| crystal | system | theory | remark | intrinsic-atomic-orbital (IAO) charge of O (ground state) [e] |
|---|---|---|---|---|
| Si(001)/SiO2/Hf0.5Zr0.5O2 stack | O atom (bonded to 1 H at 0.97 Å, 1 Si at 1.69 Å and 1 Zr at 2.21 Å; bonded to the added H; 0.6 Å into the amorphous SiO2 from the SiO2/Hf0.5Zr0.5O2 interface nearest the channel's lower face) at interstitial H (charge +1; 1.2 Å into the amorphous SiO2 from the SiO2/Hf0.5Zr0.5O2 interface nearest the channel's lower face) in a stack | HSE | one small model of the interface | -0.77 |
| Al2O3 on (001)-oriented Si | O atom (bonded to 1 H at 0.99 Å and 2 Al at 1.78 to 1.79 Å; bonded to the added H; 2.1 Å into the amorphous Al2O3 from the interface) at interstitial H (charge +1; 1.5 Å into the amorphous Al2O3 from the interface) in a stack | HSE | one small model of the interface | -0.81 |
| bilayer of a-ZrO2 on top of a-Al2O3 | O atom (bonded to 3 Zr at 2.09 to 2.21 Å; 2.5 Å from the defect's centre; 2.7 Å into the amorphous ZrO2 from the interface) at an O vacancy (charge -2; 4.2 Å into the amorphous ZrO2 from the interface) in a stack | HSE | one small model of the interface | -0.82 |
| SiO2 on strained Si0.5Ge0.5(001) lattice-matched in plane to Si | O atom (bonded to 2 Si at 1.61 to 1.65 Å with an angle of 125°; 2.4 Å from the defect's centre; 3.6 Å into the amorphous SiO2 from the interface) at interstitial H (charge -1; 2.0 Å into the amorphous SiO2 from the interface) in a stack | HSE | one small model of the interface; the alloy is an ordered stand-in | -0.93 |
| amorphous SiO2 on amorphous InGaZnO4 (model 2) | O atom (bonded to 1 Si at 1.67 Å, 1 Zn at 1.89 Å and 1 In at 2.08 Å; 2.6 Å from the defect's centre; 0.5 Å into the amorphous SiO2 from the interface) at an O vacancy with added 2 F (charge 0; 1.8 Å into the amorphous SiO2 from the interface) in a stack | HSE | one small model of the interface | -1.00 |
| bilayer of a-HfO2 on top of a-InGa3Zn2O8 | O atom (bonded to 1 Zn at 1.98 Å and 2 Hf at 1.98 to 2.08 Å; 2.8 Å from the defect's centre; 1.0 Å into the amorphous HfO2 from the interface) at an O vacancy with added 2 F (charge 0; 1.4 Å into the amorphous InGa3Zn2O8 from the interface) in a stack | HSE | one small model of the interface; includes a wider rearrangement of the stack | -0.90 |
| bilayer of a-Al2O3 on top of a-InGaZnO4 | O atom (bonded to 1 H at 0.97 Å, 1 Zn at 2.04 Å and 2 In at 2.27 to 2.36 Å; bonded to the added H; 7.0 Å into the amorphous InGaZnO4 from the interface) at an O vacancy with added 2 H (charge +4; 6.3 Å into the amorphous InGaZnO4 from the interface) in a stack | HSE | one small model of the interface; includes a wider rearrangement of the stack; an unsure alignment; the passivant doesn't stay bonded at the defect | -0.86 |
| bilayer of a-Al2O3 on top of a-In3GaZn2O8 | O atom (bonded to 3 Al at 1.73 to 2.04 Å; 5.0 Å from the defect's centre; 4.3 Å into the amorphous Al2O3 from the interface) at an O vacancy (charge 0; 0.4 Å into the amorphous Al2O3 from the interface) in a stack | HSE | one small model of the interface | -0.91 |